First-principles data

[DFT-PBEsol] ordered Ga0.75Al0.25N (P-43m, no. 215), -0.8% biaxial strain in the (001) plane: energy relative to the unstrained cell = 1.235 meV/atom, mean in-plane stress, positive in tension = -2.155 GPa
[DFT-PBE] MgGeN2 (R-3m, no. 166), -0.8% uniaxial strain along [0001]: volume = 10 Å³/atom
[DFT-PBEsol] GaAl2F9 (P4/mmm, no. 123) (remark: doubtful): volume = 12 Å³/atom
[DFT (LDA)] Ti4Ta3VC8 (C2/m, no. 12) (remark: doubtful: it includes the strain energy of another functional's geometry): formation energy = -0.9 eV/atom
[DFT-PBEsol] LiLaVAs2 (Pmmm, no. 47), +1.2% biaxial strain in the (100) plane (remark: doubtful): energy relative to the unstrained cell = 1.882 meV/atom
[DFT (LDA)] AlSn (P63/mmc, no. 194), on the lattice of GaSn: density of states within about 0.2 eV of the Fermi level = 0.455 states/eV per atom, mean Fermi velocity = 10.59 10⁵ m/s
[EAM (force field)] PtFeCo3Ni3 (P4mm, no. 99), -0.5% biaxial strain in the (001) plane: energy relative to the unstrained cell = 0.226 meV/atom, mean in-plane stress, positive in tension = -0.649 GPa
[PET-OMat-S (machine-learned potential)] Ag2GaVTe4 (I-4, no. 82): formation energy = -0.2 eV/atom
[rev-vdW-DF2] ordered PbS0.5Se0.5 (P4/nmm, no. 129), started as P4/nmm: formation energy = -0.6 eV/atom
[DFT (LDA)] GaBCO, 2D slab (remark: doubtful): electron affinity = 5.2 eV
[DFT-PBE] Si3P4 (P63, no. 173): calculated smallest direct gap = 0.641 eV
[AM05] Fe3NiB2 (Fmm2), +2.25% shear strain between [001] and [100]: calculated band gap = 0.0 eV
[LAK] LaScAl2O6 (R32, no. 155) (remark: doubtful: it includes the strain energy of another functional's geometry): formation energy = -3.5 eV/atom
[DFT-PBE] chalcopyrite MgSiN2, +1.6% uniaxial strain along [001], other dimensions held: mean distance to the nearest neighbour = 1.858 Å, shortest distance from N to its first shell of neighbours = 1.771 Å, longest distance from N to its first shell of neighbours = 1.771 Å
[GW (G0W0 from PBEsol)] Li2SrSnS4 (I-42m), at 2 GPa: calculated band gap = 3.9 eV; vs observed: Li2SrSnS4 (tetragonal, I-42m) at ambient pressure: band gap = 3.1 eV
[DFT-r2SCAN] MoTiB2 (I41md, no. 109) (remark: doubtful: it includes the strain energy of another functional's geometry): formation energy = -0.8 eV/atom
[DFT-PBEsol] Zr3N2O3 (Cmc21, no. 36), +2% biaxial strain in the (100) plane, other dimensions held: energy relative to the unstrained cell = 13.02 meV/atom, mean in-plane stress, positive in tension = 7.309 GPa
[DFT-r2SCAN] GaP, sheet: ionization energy = 5.5 eV
[PET-MAD-S 1.6 (machine-learned potential)] ordered Si0.5Ge0.5 (Imm2, no. 44): volume = 21 Å³/atom
[DFT-PBEsol] IrPtSi2 (P21/m, no. 11), -0.75% biaxial strain in the (100) plane: lattice constant a = 5.446 Å, lattice constant b = 3.524 Å, lattice constant c = 5.989 Å, density = 12.81 g/cm³, mean distance to the nearest neighbour = 2.401 Å, shortest distance from Ir to its first shell of neighbours = 2.389 Å
[DFT-PBE] La4S5O (Cm): lattice constant a = 17.12 Å, lattice constant b = 4.289 Å, lattice constant c = 7.797 Å, density = 4.704 g/cm³, mean distance to the nearest neighbour = 2.685 Å, β of the conventional cell = 115.5 °
[DFT-PBEsol] MgSiPAs (R3m, no. 160), +3% biaxial strain in the (0001) plane, other dimensions held: density of states within about 0.2 eV of the Fermi level = 0.347 states/eV per atom, mean Fermi velocity = 3.007 10⁵ m/s, mean in-plane stress, positive in tension = 3.140 GPa
[revPBE] 8H-SiC (P63mc): mean electron effective mass = 0.38 m_e; vs observed: SiC (α, P63mc): electron mass = 0.6 m_e (averaged effective mass)
[DFT-PBEsol] ordered Ge0.5Si0.5C (P3m1, no. 156), +3.6% biaxial strain in the (11-20) plane (remark: without LO-TO splitting): highest zone-center phonon frequency = 720 cm-1